DFT results

formula & space group & system & theory & surface energy [J/m²] \\
\hline
Nb2CSb (11-20) surface & R-3m & film thickness 6.5 Å & PET-MAD-S 1.6 (machine-learned potential) & 1.89 \\
aluminum diboride (11-20) surface & P6/mmm & film thickness 4.5 Å & SevenNet-0 (machine-learned potential) & 1.64 \\